First-principles data

1. wurtzite-structure AlN containing 8.33 at.% magnesium and 8.33 at.% zirconium relative to total cations, (0001) thin film under -1% biaxial strain, one quasirandom Al40Mg4Zr4N48 supercell: HSE06 on r2SCAN+rVV10 geometries (remark: this method missed its lab check) calculated band-gap energy (counting any defect levels) 3.8 eV
2. antiparallel bilayer of CdI2-type CaCl2 on InSe in AbbA BaC stacking, stacking sequence read from the bottom up, capital letters denote anions, lattice-matched by strain: HSE06 on r2SCAN+rVV10 geometries (remark: not checked against measurements) calculated band-gap energy 2.3 eV
3. wurtzite Al0.75Sc0.25N doped with Si (6.25% of cation sites), charge-compensated by cation vacancies (2.08% of cation sites), (0001) thin film under -3% biaxial strain, one quasirandom Al32Sc12Si3N48 supercell: HSE06 on r2SCAN+rVV10 geometries (remark: this method missed its lab check) calculated band-gap energy (counting any defect levels) 3.9 eV
4. wurtzite-structure Al0.67Sc0.33N containing 2.08 at.% magnesium and 2.08 at.% hafnium relative to total cations, zero pressure, one Al30Sc16HfMgN48 SQS: HSE (remark: this method missed its lab check) calculated band-gap energy (counting any defect levels) 4.6 eV
5. orthorhombic antipolar Hf0.5Zr0.5O2 (space group No. 61, Pbca) containing cerium on 6.25% of its cation sites, in-plane lattice fixed to the polar phase's (001) plane at -3% biaxial strain, most stable orientation of this phase, one Hf15Zr15Ce2O64 special quasirandom structure: r2SCAN+rVV10 (remark: not checked against measurements) calculated band-gap energy (counting any defect levels) 2.6 eV
6. anatase-phase TiO2 with 1 Ti replaced by Y and 1 O replaced by F in a cell of 16 formula units, configuration: lowest-energy found, stress: none, space group: Pm: GGA-PBEsol (remark: not checked against measurements) calculated band-gap energy 2.2 eV
7. bilayer of α-In2Se3 (fourfold side down) on α-In2Se3 (fourfold side up) in AcBbA BaAcB stacking, stacking notation starts at the bottom, capitals mark anions: DFT-LDA (remark: not checked against measurements) calculated band-gap energy 0.5 eV
8. wurtzite AlN with 12.5% Sc on the cation sublattice, zero stress, single Al42Sc6N48 SQS, homogeneous polarization switching via the nonpolar h-BN-like phase: HSE06 on r2SCAN+rVV10 geometries calculated band-gap energy (at the transition state) 3.9 eV